amorphous phase of ZrSiO₄, one H2O molecule, at one cell's bottleneck, in a ring of 2 Zr, 4 Si and 6 O atoms, centred 2.05 Å from the nearest atom of the undisturbed glass, closest contact H to O 1.90 Å, at the transition state; r²SCAN+rVV10 (remark: a learned potential made the glass; bonds of the glass change; for the intact gas, which may also react with the glass; one of the path's saddles is unconfirmed, so the barrier may be too low; a lower path may be missing); Bader charge of the molecule: 0.01 e; longest bond length in the molecule: 0.975 Å; largest displacement of an atom of the glass: 0.52 Å; strain energy of the glass: 0.94 eV
a 3-atom In cluster on bare cubic TaN(100), distorted, lowest form found, unreacted with the surface; r²SCAN+rVV10 (remark: this method missed its lab check; the slab's magnetism may be an artefact; a soft, vacancy-free slab, unlike the real crystal); binding energy per atom against isolated adatoms (positive if bound): 0.24 eV; energy to detach one atom as an isolated adatom: 0.43 eV; binding energy per atom against free atoms (positive if bound): 2.70 eV
a free-standing (001) film of 6 cation layers cut from polar orthorhombic (Pca21) Hf0.5Zr0.5O2, polar axis c, Hf and Zr in alternate planes, 1×2 cell, with 1 × (OH⁻ added on the positive face and H⁺ added on the negative face) per 53 Å² cell; r²SCAN+rVV10 (remark: not checked against measurements; includes the effect of the field from its faces' net charge; rough, as the bare film leaves this phase); energy change from the bare film (per pair of charges put on the faces, taking up H2O, negative if favorable): -0.119 eV
reaction Ti(CH3)(NH2)Cp2* → Ti(CH3)Cp2* + NH2* on N/Ti-terminated TiN(100); rev-vdW-DF2 (remark: this method missed its lab check; the barrier may be too low, as DFT didn't follow the whole path); activation barrier from the adsorbed reactant: 1.19 eV
HfNF₂* + H* -> HfNF* + HF* on Hf/N-terminated HfN (100); RPBE//rev-vdW-DF2 (remark: freeing the products takes more than this barrier; the path's real top is probably higher; a lower minimum lies just before the saddle; only an estimate, as no saddle converged; a reactant or product has no intact minimum); activation barrier from the separately adsorbed reactants: 2.51 eV
titanium tantalum nitride TiTaN₂ [I4₁/amd, No. 141], F at a vacancy trap on the Ti sublattice; PBEsol on rescaled r²SCAN geometries (remark: not checked against measurements; the real crystal is probably full of vacancies, unlike this ideal one); log10 of the vacancies per host atom needed to trap half of the F (100 °C): -27.1; log10 of the vacancies per host atom needed to trap half of the F (400 °C): -15.2; log10 of the vacancies per host atom needed to trap half of the F (800 °C): -9.7
Al(CH₃)₂Cl on Al/Ir-terminated IrAl(110) in the presence of preadsorbed PF₃ (2.9 × 10¹⁴ cm⁻²), 1.02 nm² of surface per periodic cell; RPBE//rev-vdW-DF2 (remark: the same calculation in rev-vdW-DF2 missed its lab check on clean surfaces; a bond is so stretched that an adsorbate may be little more than its pieces; it may split as it lands); adsorption energy (negative if bound): -0.02 eV; change in adsorption energy from the clean surface (positive if weaker): 0.84 eV
Ge [Fd-3m, No. 227], Pd on an interstitial site at the 90° Lomer dislocation, Burgers vector 1/2⟨110⟩, line along ⟨110⟩, glide plane (001), core structure: 5/7 ring, one defect per 16.1 Å of line; dielectric-dependent r²SCAN hybrid on r²SCAN geometries (remark: the same calculation in r2SCAN missed its lab check in Si; an electronic state is unsure; the crystal between the cell's cores is strongly sheared); binding energy to the dislocation (positive if they attract, charge 0): 1.07 eV